Within hybrid DFT (HSE06), Mg2Zn2S2SeTe in Pm (m/n superlattice, m = 2, n = 2) is found to have an avg. distance from Zn to its 4 NNs of 2.473 Å and an avg. distance from Mg to its 4 NNs of 2.558 Å.